DFT results

At the PBE level, trigonal Hf4Nb2CN5 in P-3m1 shows a formation energy of -1.44 eV/atom.
At the PBEsol level, monoclinic HfWO4 in P21 shows a shortest distance between two atoms of 2.003 Å.
At the r2SCAN level, the (11-20) face of rhombohedral CdZnSeTe in R3m (8.6 Å thick film) shows a surface energy of 0.33 J/m2.
At the LDA level, the H_i (q = 0) defect in monoclinic LaYTa2O8 in C2 (24-atom simulation cell) shows a largest shift of a host atom of 0.261 Å.
According to PBEsol, tetragonal VNbO4 in I41md has a density of states within about 0.4 eV of the Fermi level of 0.409 states/eV per atom, a spin polarisation near the Fermi level of 76.02 % and a largest spin moment on one atom of 1.291 μB.
According to PBEsol, the Va_S (q = 0) defect (next to 1 Hf and 2 Sn) in a sheet of Hf2SnS6 (27-atom simulation cell) (remark: doubtful) has an electron affinity of 5.36 eV.
At the r2SCAN+D3(BJ) level, triclinic W2HfMoSe8 in P1 shows an energy of mixing from WMoSe4 and WHfSe4 in the Cm structure of 31.34 meV/atom.
According to r2SCAN, the C_N defect (site 1 of 3) in hexagonal HfNb2Mo3N6 in P-6m2 (C doping level: 4.17%) has a density of states within about 0.4 eV of the Fermi level of 0.404 states/eV per atom.
According to HSE06, rhombohedral MnRuO3 in R3c (remark: doubtful) has a net magnetic moment of 0.60 μB/atom.
According to PET-OMat-S (machine-learned potential), tetragonal NbRh in P4/mmm has a formation energy of -0.39 eV/atom.
According to PBEsol, the N_O defect (4-fold site) in monoclinic hafnium oxide (site fraction 1/16) has a net spin moment of the cell of 1 μB and a largest spin moment on one atom of 0.503 μB.
According to Stillinger-Weber (force field), tetragonal Cd4TeSe2S in P-42m has an elastic constant C44 of 33.69 GPa, a highest zone-centre vibration of the computed cell of 341.0 cm⁻¹, a Poisson's ratio (Hill average) of 0.263, a longitudinal speed of sound in a polycrystal of 4.040 km/s, a transverse speed of sound in a polycrystal of 2.291 km/s and an elastic Debye temperature of 248.5 K.